First-principles data

PBE0-D3(BJ)//ωB97X-D3(BJ) predicts that gaseous RhClBr2 (name: dibromochlororhodium) (remark: not checked against measurements; a ground state's spin is unsure; the ion may have a lower form) has an adiabatic ionisation potential (AIP) of 9.35 eV.

r²SCAN-D4//ωB97X-D3(BJ) predicts that gaseous InCl(NEtMe) (name: chloro(ethylmethylamido)indium) (remark: not checked against measurements; the ion is at best metastable) has an adiabatic IP (cation undergoes rearrangement) of 7.27 eV.

B2GP-PLYP-D3(BJ)//ωB97X-D3(BJ) predicts that gaseous GeF2Br2 (name: dibromodifluorogermane) (remark: not checked against measurements) has an adiabatic ionisation potential (AIP) of 11.11 eV, a vertical EA of 0.67 eV, an electron affinity (adiabatic) of 2.05 eV and a vertical detachment energy of the anion of 3.54 eV.

PBE0-D3(BJ)//ωB97X-D3(BJ) gives gaseous SCl3 (name: sulfur trichloride) an adiabatic ionisation potential (AIP) of 8.03 eV.

CCSD(T)//ωB97X-D3(BJ) gives gaseous SiHClBr (name: bromochlorosilyl radical) an adiabatic ionisation potential (AIP) of 7.69 eV.

ωB97M-V//ωB97X-D3(BJ) gives gaseous TiCl3(NHMe) (name: trichloro(methylamido)titanium) (remark: not checked against measurements; the ion is at best metastable) an adiabatic ionisation potential (AIP) of 9.18 eV.

PBE0-D3(BJ)//ωB97X-D3(BJ) predicts that gaseous BuPO3H2 (name: butylphosphonic acid) (remark: not checked against measurements) has an adiabatic IP (cation undergoes rearrangement) of 8.36 eV.

B2GP-PLYP-D3(BJ)//ωB97X-D3(BJ) gives gaseous GaHFCl (name: chlorofluorohydridogallium) (remark: not checked against measurements) an adiabatic ionisation potential (AIP) of 11.42 eV, an electron affinity (adiabatic) of 1.10 eV and a vertical detachment energy of the anion of 2.32 eV.

B2GP-PLYP-D3(BJ)//ωB97X-D3(BJ) gives gaseous BBrI2 (name: bromodiiodoborane) (remark: not checked against measurements) an adiabatic IP (cation undergoes rearrangement) of 9.22 eV, a vertical EA of 0.68 eV, an electron affinity (adiabatic) of 1.13 eV and a vertical detachment energy of the anion of 1.92 eV.

ωB97M-V//ωB97X-D3(BJ) predicts that gaseous C5H7N2 (SMILES [CH2]n1[c-][n+](C)cc1) (remark: not checked against measurements) has an adiabatic ionisation potential (AIP) of 6.72 eV.

PBE0-D3(BJ)//ωB97X-D3(BJ) predicts that gaseous Fe(C6H6) (name: (benzene)iron) (remark: not checked against measurements; a structure keeps a stray imaginary mode) has an adiabatic ionisation potential (AIP) of 5.57 eV.

r²SCAN-D4//ωB97X-D3(BJ) gives gaseous WF5(NEtMe) (name: (ethylmethylamido)pentafluorotungsten) (remark: not checked against measurements; the ion is at best metastable) an adiabatic ionisation potential (AIP) of 8.83 eV.

ωB97M-V//ωB97X-D3(BJ) predicts that gaseous SiF (name: fluorosilylidyne radical) has an adiabatic ionisation potential (AIP) of 7.16 eV and an electron affinity (adiabatic) of 0.74 eV.

CCSD(T)//ωB97X-D3(BJ) predicts that gaseous GeBrI3 (name: bromotriiodogermane) (remark: not checked against measurements) has an adiabatic IP (cation undergoes rearrangement) of 9.27 eV and an electron affinity (adiabatic) of 2.53 eV.

CCSD(T)//ωB97X-D3(BJ) gives gaseous NEt2 (name: diethylaminyl radical) (remark: not checked against measurements) an adiabatic IP (cation undergoes rearrangement) of 5.12 eV, a vertical EA of 0.55 eV and a vertical detachment energy of the anion of 0.83 eV.

CCSD(T)//ωB97X-D3(BJ) gives gaseous AsHMe (name: hydrido(methyl)arsenic) an adiabatic ionisation potential (AIP) of 8.50 eV.

ωB97M-V//ωB97X-D3(BJ) gives gaseous OCFCO (remark: not checked against measurements) an adiabatic ionisation potential (AIP) of 8.75 eV.

ωB97M-V//ωB97X-D3(BJ) gives gaseous Sn(dmap) (name: (1-dimethylamino-2-propoxo)tin) (remark: not checked against measurements) an adiabatic ionisation potential (AIP) of 5.36 eV.

ωB97M-V//ωB97X-D3(BJ) predicts that gaseous Rh(CO)3(NO) (name: tricarbonyl(nitrosyl)rhodium) (remark: not checked against measurements; far from the other functionals) has an adiabatic ionisation potential (AIP) of 7.26 eV.

B2GP-PLYP-D3(BJ)//ωB97X-D3(BJ) predicts that gaseous NMe2 (name: dimethylaminyl radical) (remark: a ground state's spin is unsure; the ion is taken intact, though it has a lower isomer) has an adiabatic ionisation potential (AIP) of 8.81 eV.

PBE0-D3(BJ)//ωB97X-D3(BJ) predicts that gaseous Mo(NtBu)(NMe2) (name: (tert-butylimido)(dimethylamido)molybdenum) (remark: not checked against measurements; a ground state's spin is unsure) has an adiabatic ionisation potential (AIP) of 6.21 eV.

ωB97M-V//ωB97X-D3(BJ) predicts that gaseous SnCl2(StBu) (name: (tert-butanethiolato)dichlorotin) (remark: not checked against measurements) has an adiabatic ionisation potential (AIP) of 7.57 eV.

ωB97M-V//ωB97X-D3(BJ) predicts that gaseous CH3CHOCH2CH3 (remark: not checked against measurements) has an adiabatic ionisation potential (AIP) of 6.07 eV.

r²SCAN-D4//ωB97X-D3(BJ) predicts that gaseous NbO (name: niobium monoxide) has an adiabatic ionisation potential (AIP) of 7.47 eV.